diffusion of the interstitial C along the coincidence interface of Al3Sc(111) with N-terminated wurtzite AlN(000-1), matched at 4:13 surface cells, rotated by 13.9°, AlN strained by 3.2% and 3.2% by DFT-PBEsol (remark: the same calculation in r2SCAN missed its lab check; an idealized interface) => defect formation energy at the boundary minus that of the same defect in bulk Al3Sc -1.17 eV